formula  space group  theory  net magnetic moment [μB per atom]
Zn2CuPt2CoTi2  No. 115  r2SCAN  0.00
potassium sodium lead fluoride (K2NaPbF8)  No. 10  r2SCAN  0.08
intermetallic FeAl12  No. 204  r2SCAN  0.00
iron cobalt platinum nitride (Fe2CoPtN)  No. 123  r2SCAN  1.55
intermetallic MgMnCu4In2  No. 123  r2SCAN  0.51
Sc12Ni6Sn  Im-3  r2SCAN  0.08
C10H17Cl3CuN4O  No. 2  r2SCAN+rVV10  0.00
V2OF7  Cm  r2SCAN+U+rVV10  0.10